Task: estimate the r²SCAN+rVV10 result for a C atom (bonded to 2 H, O and C; one of 4 alike) of intact adsorbed Hf(OEt)4 on a-SiO₂ (4.1 OH/nm²) (coverage 0.34 per nm²) (remark: one small patch, and a learned potential made the glass; the surface is metastable, as it has a lower form; at best metastable, as a reacted form is lower).
Answer: carbon–hydrogen bond length 1.10 Å, carbon–oxygen bond length 1.40 Å, bonded C–C distance 1.52 Å and height above the topmost non-hydrogen atom of the adsorbate-free surface 4.2 Å